Simulation summary

crystal	symmetry	case	method	remark	result
a-SiO2 with an OH site density of 4.1 sites/nm²	-	reaction [CH3O3S]* + HfCl4 → Cl* + [CH3O3S]HfCl3 at a full inhibitor layer of methanesulfonic acid (bound by MeSO3H + OH* → CH3SO3* + H2O; 3.4 per nm²), simulation cell cross-section 1.45 nm²	optB88-vdW//r²SCAN+rVV10	not checked against measurements; one patch of a glass that a learned potential made; the slab has a lower form	saddle-point energy relative to the isolated reactants -0.02 eV; surface reaction barrier starting from the adsorbed state 1.25 eV; ΔEr for forming the adsorbed products from the non-interacting reactants -0.80 eV; ΔE_rxn (separated reactants → separated products) 0.59 eV
AlN	-	P_Al center, charge -1, spin 1/2, about Cs symmetry, nucleus: Al with 4 N at 1.88 to 1.90 Å, 5.03 Å from the atom with the most spin, mean of 2 alike	PBEsol on HSE06 geometries	this charge is never the stable one; the isotropic part lacks core polarization	a_iso(²⁷Al) 11.6 MHz; axial hyperfine coupling constant b of ²⁷Al with A∥ = a + 2b 0.68 MHz
two-atom system of uncharged Zn and Tl in free space	-	spin-polarized (unrestricted), lowest state found	scalar-relativistic r²SCAN	-	expectation value of S² at a separation of 0.35 Å 3.77; expectation value of S² at a separation of 0.4 Å 1.18; expectation value of S² at a separation of 0.45 Å 0.77; expectation value of S² at a separation of 0.5 Å 0.76; expectation value of S² at a separation of 0.6 Å 0.76; expectation value of S² at a separation of 0.7 Å 0.76
wurtzite ZnO with Li on 16.7% of the cation sites and In on 16.7% of the cation sites	-	stress-free, one quasi-random Zn32Li8In8O48 cell	r²SCAN+rVV10	not checked against measurements	kt^2 26.0 %
amorphous In-Ga-Zn-O (In:Ga:Zn = 3:1:2)	-	Zn atom (bonded to 5 O; 3.50 Å from the defect) at an O vacancy holding one H (charge -1; as H on metal; the missing O was bonded to 2 In and 1 Ga; nearest metals In at 2.0 Å, In at 2.3 Å, Ga at 2.4 Å, Ga at 3.0 Å and Zn at 3.5 Å)	HSE06 on r²SCAN geometries	such values missed their lab check; a learned potential made the glass; metals trap two of the electrons, and in HSE06 such forms are almost never as stable as charge +1	⁶⁷Zn NMR quadrupolar coupling parameter C_Q 18.2 MHz
gas-phase reaction GeCl3(SH) → GeCl3 + SH	-	-	PBE0-D3(BJ)	not checked against measurements	bond-breaking enthalpy at 298 K 299.3 kJ/mol; ΔS of reaction at T = 298 K and p = 1 bar 148 J/(mol K)
the aqueous cleavage of the Si-F bond of SiH(SiH3)2-F (a cluster model of silicon after a halogen's etch) by acid hydrolysis with H3O⁺	-	3 further explicit waters, etchant at 1 mol/L, associative path	B3LYP-D4/C-PCM	this method missed its lab check; probably too high, as the hydronium must stay beside the bond	free energy rise between the two structures that determine the ωB97M-V barrier (25 °C) 91.2 kJ/mol
gaseous TaCl5(py)	-	py: pyridine	PBE0-D3(BJ)	-	dipole moment μ 6.81 D; HOMO eigenvalue -8.29 eV; calculated HOMO–LUMO gap 5.09 eV; E_ZPVE 258.1 kJ/mol; S°(298 K) 508 J/(mol K); strongest infrared absorption peak, harmonic wavenumber 353 cm-1
clean Si(100)-p(2×2) surface with asymmetric dimers	-	N atom (bonded to 2 H and C, and to Si of the surface) of intact adsorbed tBuNH2, at a coverage of 0.85/nm²	r²SCAN on r²SCAN+rVV10 geometries	-	ground-state partial charge on N from Bader analysis -1.35 e; QTAIM charge of N in the presence of the core hole, including the hole's charge -1.40 e; Bader electron gain ΔN of the adsorbate in response to core ionization (overestimates the transferred charge) 0.25
uncovered (111) face of aluminum	-	C atom (in C6H18HfN3; bonded to 3 H and N; one of 6 alike) of the adsorbed product of the step Hf(NMe2)4 → Hf(NMe2)3* + NMe2*, at a coverage of 0.91/nm²	PBEsol ΔSCF on r²SCAN+rVV10 geometries	not checked against measurements; the product may have lower forms; the hole is probably overscreened in this small cell; a charge-transfer final state, so the main line may lie higher	C 1s core-level shift relative to C bonded to 3 H and N in gas-phase Hf(NMe2)4 (adsorbate-free surface's work function added) -0.66 eV
H_S defect in a free-standing GaS monolayer	-	-	rev-vdW-DF2	not checked against measurements	formation energy of the neutral defect, referenced to H2 gas and α-S 3.10 eV
β-Si3N4	P63/m	As on N's site, on the N site with 3 Si neighbours at a mean 1.73 Å, net spin 0 μB at charge +2 and 1 μB at charge +1	r2SCAN	one charge is never the lowest (negative U); this method missed its lab check	ε(+2/+1) − Ev 0.98 eV; Ec − ε(+2/+1) 4.01 eV
periodically repeated stack of (001)-oriented TiO2 and GeO2 layers on a common anatase lattice	-	1/1 cation-plane stacking, zero stress, I-4m2, ideal anatase axes a ≤ b	LDA	the same calculation in r2SCAN+rVV10 missed its lab check	soft phonon frequency for polarization along a 315 cm-1; soft-mode frequency (E ∥ b) 315 cm-1; soft phonon frequency for polarization along c 397 cm-1; relative contribution of the soft mode to the lattice dielectric constant along a 0.25; fractional soft-mode contribution to ε_ion along b 0.25; fractional soft-mode contribution to ε_ion along c 0.11
a-HfO2 with an OH site density of 6.7 sites/nm²	-	reaction O-H* + Ru(EtCp)2 → O-Ru(EtCp)* + EtCpH (Ru(EtCp)2 = bis(ethylcyclopentadienyl)ruthenium) at a full inhibitor layer of ethanol (bound by EtOH + OH* → C2H5O* + H2O; 5.9 per nm²), less one molecule per cell,, simulation cell cross-section 1.19 nm²	r²SCAN+rVV10	an unconfirmed saddle; one patch of a glass that a learned potential made	reacting H···C separation at the transition state 1.10 Å; reacting Ru···O separation at the transition state 3.22 Å; reacting O···H separation at the transition state 2.13 Å; shortest of 5 reacting Ru–C distances in the TS geometry 2.17 Å; longest of the 5 reacting Ru–C distances at the transition state 2.56 Å
PtAl	P2_13	Al_i center	r2SCAN	a host atom left its site as it relaxed	Ω_rel (supercell size: 216 sites) 26.3 Å³; nearest defect atom–Pt distance 2.31 Å
clean (111) facet of Cu	-	bis(ethylcyclopentadienyl)ruthenium adsorbed on a full inhibitor layer of HCOOH (bound by HCOOH → CHO2* + ½ H2; 6.7 per nm²), less one molecule per cell,, simulation cell cross-section 1.48 nm²	optB88-vdW//r²SCAN+rVV10	not checked against measurements	energy change on adsorption of the intact molecule (negative if bound) -1.15 eV